First-principles data

- Hf2Al in P63/mmc: SevenNet-l3i5 (machine-learned potential) Voigt–Reuss–Hill shear modulus 34.47 GPa, modulus of elasticity (Hill average) 93.30 GPa, elastic stiffness constant C11 165.1 GPa, elastic stiffness constant C12 101.6 GPa, elastic stiffness constant C13 57.80 GPa, elastic stiffness constant C33 190.0 GPa
- Zn5SSe3Te in Imm2: SG4 ΔHf -0.57 eV atom⁻¹
- Cu₂Al₃ in P3̄m1, trigonal: PET-OMAD-S (machine-learned potential) (remark: without LO-TO splitting) highest Γ-point phonon frequency 343 cm^-1
- HfSnS₂Te₂ in P3m1, trigonal: rVV10 elastic stiffness constant C33 35.48 GPa, elastic stiffness constant C44 3.33 GPa, Voigt-Reuss-Hill Poisson ratio ν_VRH 0.351
- YAuP₂ in I4̄m2, tetragonal, on the lattice of YNiP2: SOGGA11 DOS near EF (about ±0.2 eV) 0.204 states/eV per atom, average vF 5.891 10⁵ m/s, intraband plasma frequency ωp (isotropic average) 3.562 eV, unscreened plasma energy in the basal plane 3.749 eV, Drude ħω_p (c-axis component) 3.157 eV, ρ0λ averaged over transport directions 27.60 10⁻¹⁶ Ω m²
- Na₃LuBr₆ in R3, rhombohedral, on the lattice of Na3LuCl6: DFT-HSE06 lowest ω_opt(Γ) (< 0 if imaginary) 52.49 cm^-1
- Nb₂Ru₃Co in R3̄m, rhombohedral, on the lattice of Nb2Fe3Co: DFT-r2SCAN (remark: without LO-TO splitting) highest Γ-point phonon frequency 374 cm^-1
- HfPt₂S₃Se₃ in P3m1, trigonal: rVV10 (remark: without LO-TO splitting) highest Γ-point phonon frequency 308 cm^-1